crystal; space group; case; functional; surface energy [J/m²]
TiAl; P-6m2; (11-20) surface, 8.5 Å film; EAM (force field); 1.26
Al2NiTa(100); I-4m2; d_slab = 9.4 Å; EAM (force field); 1.30
Al2Ga2InP5(100); Imm2; d_slab = 5.8 Å; PET-OMAD-S (machine-learned potential); 0.93
BaSeO3; P21/m; (100) surface, 8.9 Å film; MACE-MPA-0 (machine-learned potential); 0.53
Ni2B(100); I4/mcm; d_slab = 9.8 Å; r²SCAN; 2.97
wurtzite AlAs; P63mc; (11-20) surface, 8.0 Å film; PET-OMat-S+D3(BJ) (machine-learned potential); 0.88
AlScN2(001); I4_1/amd; d_slab = 4.2 Å; PBEsol; 1.49
AuScO2; P63/mmc; (10-10) surface, 11.2 Å film; MACE-MPA-0 (machine-learned potential); 0.78